Simulation summary

With RPBE ΔSCF on r²SCAN+rVV10 geometries, we obtain for a surface Co atom (bonded to 9 Co, and to Hf of the adsorbate; 0.2 Å below the adsorbate-free surface's top heavy atom) beside intact adsorbed HfCl4 on bare Co(0001) (coverage 1.19 per nm²) (remark: its lab check passed, but had no case like this; its calibration, in a metal, may not carry over; about the mean of a spin-split line) a Co 2p3/2 BE (vs. E$_F$, one-point calibration to experiment) of 778.37 eV.
Calculations on a surface Co atom (bonded to 7 Si, and to Al of the adsorbate; 0.6 Å below the adsorbate-free surface's top heavy atom) beside reacted AlMe2Cl (split into CH3AlCl (on Co and Si) and CH3 (on Si)) on bare CoSi2(111), ending in a Si-Co-Si trilayer (coverage 0.91 per nm²) with r²SCAN ΔSCF on r²SCAN+rVV10 geometries (remark: its lab check passed, but had no case like this; its calibration, in a metal, may not carry over; other products may be lower) yield a Co 2p3/2 BE (vs. E$_F$, one-point calibration to experiment) of 778.52 eV.